We ran HSE06-D3(BJ) on r2SCAN+rVV10 geometries on a WSSe homobilayer with atomic sequence Se-W-S-S-W-Se from the bottom, stacked midway between AbA BcB and AbA CaC (at +4% biaxial strain, sites lettered from the bottom, anions in capitals) (remark: not checked against measurements; sensitive to the layer spacing, which this method didn't relax) and found that its relative energy with respect to AbA BcB stacking is 29.19 meV per unit cell.